{"compound": "amorphous In-Ga-Zn oxide (In:Ga:Zn = 1:3:6)", "system": "O atom (bonded to 1 Ga and 3 Zn; 2.75 Å from the defect) at interstitial H (charge +1; as a hydroxyl; nearest metals Zn at 2.4 Å, Zn at 2.4 Å, Zn at 2.5 Å, In at 2.8 Å and Ga at 2.8 Å)", "method": "DFT (r2SCAN)", "remark": "not checked against measurements; a learned potential made the glass; includes a lasting rearrangement of the glass; without the cell's charged background, about 0.2 eV higher per unit of positive charge; with the core hole its sign may differ", "O 1s XPS binding energy shift (initial-state approximation) referenced to the mean of all O sites in the defect-free film [eV]": 0.28, "initial-state ΔBE(O 1s) vs. the same atom without the defect [eV]": -0.02}
{"compound": "initially bare α-Al2O3(1-102), after adsorbing 1.6 HF per nm²", "system": "1.22 nm² cell", "method": "r2SCAN+rVV10", "back-bond scission count per cell": 0}
{"compound": "HCHO adsorbed on Ir(100)", "method": "RPBE//rev-vdW-DF2", "remark": "the same calculation in rev-vdW-DF2 missed its lab check", "adsorbate binding energy (negative = attractive) [eV]": -0.61, "energy of formation from CH4(g), H2O(g) and H2(g) [eV]": 1.76}
{"compound": "reactant adduct in the vapor-phase protolysis step Ti(CH3O)2I2 + CH3OH → Ti(CH3O)3I + HI", "system": "singlet", "method": "ωB97X-D3(BJ)", "length of the Ti–I bond that is cleaved in the reaction [Å]": 2.65, "MBO of the Ti–I bond that breaks in the reaction": 0.90, "length of the H–O bond that is cleaved in the reaction [Å]": 0.97, "MBO of the H–O bond that breaks in the reaction": 0.92, "d(Ti–O) for the bond formed by the reaction [Å]": 2.20, "Mayer bond order of the Ti–O bond formed in the reaction": 0.35}
{"compound": "AlN(10-10), with one F on each top Al and one H on each top N", "system": "surface F atom (bonded to B of the adsorbate; 1.1 Å above the adsorbate-free surface's top heavy atom) beside reacted BCl3 (split into BCl2F (with F from the slab, with no bond to the surface) and Cl (on Al)), coverage 1.08 per nm²", "method": "PBEsol ΔSCF on r2SCAN+rVV10 geometries", "remark": "its lab check passed, but had no case like this; other products may be lower", "F 1s BE (vs. E_vac of the adsorbate-free surface, one-point calibration to experiment) [eV]": 693.23}
{"compound": "Hf substituted for one Mo atom 2.3 Å beneath the Mo/Si-terminated tetragonal MoSi2(110) surface", "method": "BEEF-vdW on rescaled rev-vdW-DF2 geometries", "remark": "the same calculation in rev-vdW-DF2 missed its lab check on pure metals", "Hf_Mo defect formation energy with chemical potentials from solid Hf and solid Mo [eV]": 0.94, "E_segr from a like site at 4.6 Å depth to this site (negative if exothermic) [eV]": -0.13}
{"compound": "amorphous phase of In-Ga-Zn-O with 1:1:2 cation stoichiometry", "system": "O atom (neighbours Ga at 1.82 Å (which has 4 O), Zn at 1.93 Å (4 O), Ga at 1.93 Å (4 O); 2.91 Å from the defect) at an O vacancy (charge 0; the missing O was bonded to 2 In and 1 Ga; nearest metals Ga at 1.5 Å, In at 1.7 Å, In at 2.2 Å, Ga at 3.3 Å and Ga at 3.5 Å), 1 eV broadening, energy scale calibrated to ZnO's measured peak", "method": "LAK with a full core hole on r2SCAN geometries", "remark": "not checked against measurements; a learned potential made the glass", "O K-edge absorption intensity at the top of peak 1 of 2 (as a cross section) [Mb]": 0.98, "O K-edge XAS peak cross-section (peak 2 of 2) [Mb]": 0.59}
{"compound": "gas-phase abstraction Rh(EtCp)(CO)2 + Br → Rh(cyclo[C(CHCH3)CHCHCHCH])(CO)2 + HBr", "method": "PW6B95-D3(BJ)//ωB97X-D3(BJ)", "remark": "the same calculation in ωB97M-V missed its lab check on transition metals' reaction enthalpies", "enthalpy of reaction at 298 K [kJ mol⁻¹]": -4.9}
{"compound": "beta-Si3N4", "space_group": "P63/m", "system": "Hg on Si's site, charge 0, spin 1, about Cs symmetry", "method": "PBEsol on HSE06 geometries", "total spin population on the Hg atoms [electrons]": 0.13, "total spin population on the N atoms [electrons]": 1.82, "total spin population on the Si atoms [electrons]": 0.04}
{"compound": "Ta(110) with a terrace Cl coverage of 0.8 nm⁻²", "system": "etch step *TaOCl2 + *Cl → TaOCl3(g) (the Ta is an adatom, and takes Cl from the terrace), 1.23 nm² cell", "method": "RPBE//r2SCAN+rVV10", "remark": "not checked against measurements", "reaction energy to the separated products [eV]": 2.83, "ΔEr for forming the adsorbed products, before they desorb [eV]": 0.61, "desorption energy of the gaseous reaction product [eV]": 2.22, "ΔE_rxn with the product adsorbed in its lowest-energy form found [eV]": 0.62, "product desorption energy, starting from its lowest-energy adsorption mode found [eV]": 2.20}
{"compound": "TaF5* → TaF4* + F* on Ta-precovered, Al-terminated Al3Ta(110) (17.9 Ta/nm²)", "system": "1.4 nm² cell", "method": "optB88-vdW//rev-vdW-DF2", "remark": "the same calculation in rev-vdW-DF2 missed its lab check on clean surfaces' barriers; an adsorbed state may be short-lived; it may split as it lands", "forward barrier Ea,fwd, referenced to the adsorbed reactant [eV]": 0.15}
{"compound": "m-HfO2", "system": "F–La complex (F_O–La_Hf), in its lowest form at each charge", "method": "DD-r2SCAN", "remark": "not checked against measurements", "V_rel (q = 0) [Å^3]": 14.2, "slope of the defect formation energy versus biaxial strain in the (001) plane (tensile positive) for charge state 0 [meV/%]": -283, "slope of defect formation energy vs. axial tensile strain, uniaxial stress in the [100] direction, q = 0 [meV/%]": -98}
{"compound": "cyclo[CH2CH2CH2CH2CH2CH2CH2CH2] adsorbed on the mixed Al/Cu termination of η2-CuAl(001), axes labelled b < c < a", "method": "detailed balance with unit sticking on r2SCAN+rVV10//rev-vdW-DF2", "remark": "the same calculation in rev-vdW-DF2 missed its lab check on binding energies", "log10(k_des/s⁻¹) at 200 °C": 10.2, "log10(k_des/s⁻¹) at 300 °C": 11.2, "log10(k_des/s⁻¹) at 400 °C": 11.9}
{"compound": "m-ZrO2", "system": "As atom occupying an O lattice site, on the O site with 3 Zr neighbours at a mean 2.09 Å, net spin 1 μB at charge +6 and 0 μB at charge +5, in a metastable form at charge +5", "method": "DD-r2SCAN", "remark": "it has rearranged away from the named sites; one charge is never the lowest (negative U); an unsure charge correction; such values missed their lab check", "emission FWHM at 0 K for electron capture in charge state +6 [eV]": 0.58}
{"compound": "bare rutile TiO2(110)", "system": "ordered monolayer of the phosphonic acid C12H11O3P (R-PO(OH)2 → RPO3H* + H*, R = biphenyl-4-yl, H* on a surface anion)", "method": "rev-vdW-DF2", "remark": "not checked against measurements; sensitive to the slab's thickness; a small difference, which magnifies errors; at one density or more, not every molecule is bonded to the surface; at one density or more, protons moved, so the layer isn't quite the equation's product", "reaction energy per additional molecule as coverage goes from 3.49 to 5.23 nm⁻² (negative if favourable) [eV]": -1.0}
{"compound": "N/Rh(111) with 16.1 N atoms nm⁻² adsorbed on the originally clean surface", "system": "0.75 nm² cell", "method": "RPBE//r2SCAN+rVV10", "remark": "a rebuilt layer, which a real surface needn't reach; r2SCAN+rVV10 missed its lab check on level shifts; r2SCAN+rVV10's magnetism here may be an artefact", "work function [eV]": 5.42, "modification-induced work function change, ΔΦ [eV]": 0.43}
{"compound": "a-InZnO (In:Zn = 1:1)", "system": "O atom (bonded to 1 In and 3 Zn; 3.73 Å from the defect) at interstitial H (charge +1; as a hydroxyl; nearest metals Zn at 2.3 Å, Zn at 2.3 Å, Zn at 2.6 Å, Zn at 2.9 Å and In at 3.0 Å)", "method": "DFT (r2SCAN)", "remark": "not checked against measurements; a learned potential made the glass; without the cell's charged background, about 0.2 eV higher per unit of positive charge; with the core hole its sign may differ", "O 1s XPS binding energy shift (initial-state approximation) referenced to the mean of all O sites in the defect-free film [eV]": 0.50, "initial-state ΔBE(O 1s) vs. the same atom without the defect [eV]": 0.10}
{"compound": "surface reaction PF3_ads → PF2_ads + F_ads on CoSi2(110), Co/Si termination", "method": "optB88-vdW//rev-vdW-DF2", "remark": "the same calculation in rev-vdW-DF2 missed its lab check", "forward barrier Ea,fwd, referenced to the adsorbed reactant [eV]": 0.89, "Ea,app (from the gas-phase reactant) [eV]": -0.58}
{"compound": "interstitial C atom close to the interface between SiO2 and 4H-SiC(1-100)", "system": "2.4 Å into the 4H-SiC from interface 1, bonded to 1 C + 2 Si at charge +2, bonded to 1 C + 3 Si at charge -2, Fermi level at the VBM of 4H-SiC, against graphite", "method": "DFT (r2SCAN)", "remark": "one site in one model; the defect moves or rebonds away from this site; not checked against measurements", "defect formation energy E_f for q = 0 [eV]": 5.86}
{"compound": "AlH3Br* → AlH3* + Br* over the clean Al-terminated D023-ZrAl3(110) surface", "method": "rev-vdW-DF2", "transition-state Al–Br bond length for the bond being broken [Å]": 3.17, "ν‡ (magnitude of the imaginary frequency, fixed slab) [cm^-1]": 45, "net Bader charge on the adsorbate in the activated complex [e]": -1.87, "E_ZPE(TS) − E_ZPE(IS) [eV]": -0.03}
{"compound": "bixbyite In2O3", "space_group": "Ia-3", "system": "Mg on In's site, charge -1, S6 symmetry, local vibrational mode: the only one, in a phonon gap", "method": "HSE06 at r2SCAN's lattice", "remark": "its lab check passed, but had no case like this; may lie within the host's longitudinal optical band", "vibrational frequency in the harmonic approximation [cm^-1]": 267}
{"compound": "gaseous TiI2", "system": "name: titanium diiodide", "method": "binary-encounter-Bethe (BEB) theory on Hartree-Fock orbitals with an ωB97M-V threshold", "remark": "not checked against measurements", "σ_ion (total, electron impact, 70 eV) [Å²]": 13.9}
{"compound": "α-quartz SiO2(0001) with 9.7 geminal silanols per nm², after 6.3 exchanges per nm² of OH for Cl", "system": "one impact of a neutral 50 eV Ar atom, incident along the normal, aimed at a point 0.1 Å from the highest Si atom, on a line that passes 1.97 Å from Cl 2.7 Å above the top and 1.32 Å from H 1.7 Å above the top, slab at 0 K, at the moment of the greatest force on the projectile", "method": "r2SCAN molecular dynamics", "remark": "one trajectory, not a mean", "force acting on the projectile [eV/Å]": 42.5, "projectile–nearest Si distance [Å]": 1.62, "depth of the projectile relative to the highest host atom (positive below, negative above) [Å]": -0.35}
{"compound": "IrSi", "space_group": "Pnma, No. 62", "system": "In atom occupying a Si lattice site, rich limits set by the pure elements or spontaneous vacancies, ignoring other compounds", "method": "optB86b-vdW on r2SCAN geometries", "remark": "not checked against measurements", "In impurity formation energy in the Ir-rich limit, referenced to bulk In [eV]": 0.60, "In impurity formation energy in the Si-rich limit, referenced to bulk In [eV]": 1.90}